Simulation summary

1. Rh2SnTe (rhodium tin telluride) (P2_1/m): r2SCAN+rVV10 magnetization M 0.00 μB per atom
2. EuBi11O11(SO3)6F (P1): DFT (r2SCAN) (remark: the magnetic order is undecided) magnetization M 0.14 μB per atom
3. C2 Tb2 Te1 (C2/c): DFT (r2SCAN) (remark: 4f moments left out) magnetization M 0.00 μB per atom
4. Sr4TcO6 (strontium technetium oxide) (R-3c): DFT (r2SCAN) magnetization M 0.00 μB per atom
5. Y3ThN4 (yttrium thorium nitride) (Pm-3m): DFT (r2SCAN) magnetization M 0.00 μB per atom
6. Nb3 S3 Se1 (Cm): r2SCAN+rVV10 magnetization M 0.00 μB per atom
7. Ti2Co intermetallic (Fd-3m): DFT (PBEsol) magnetization M 0.00 μB per atom
8. ordered Ge0.25Si0.75O2 (P-4): DFT (r2SCAN) magnetization M 0.00 μB per atom